Computed values

amorphous SiO2 with 4.1 OH per nm², full inhibitor layer of dichlorodimethylsilane (bound by SiMe2Cl2 + H* → SiC2H6Cl* + HCl), 1.45 nm² cell, 2.8 molecules per nm² by r²SCAN+rVV10 (remark: one patch of a glass that a learned potential made; the slab has a lower form; this layer may not form) → mean Si-O bond length to the surface 1.64 Å, average Bader partial charge of the largest surface-bound fragment of a molecule 0.86 e, difference in cell dipole moment, inhibited minus uninhibited surface (positive if its positive end points outward) 0.60 e Å
a-Al2O3 with a surface OH coverage of 7.2 per nm², full inhibitor layer of dichlorodimethylsilane (bound by SiMe2Cl2 + H* → SiC2H6Cl* + HCl), 1.11 nm² cell, 3.6 molecules per nm² by r²SCAN+rVV10 (remark: one patch of a glass that a learned potential made; the slab has a lower form) → mean Si-O bond length to the surface 1.61 Å, average Bader partial charge of the largest surface-bound fragment of a molecule 0.83 e, difference in cell dipole moment, inhibited minus uninhibited surface (positive if its positive end points outward) -0.10 e Å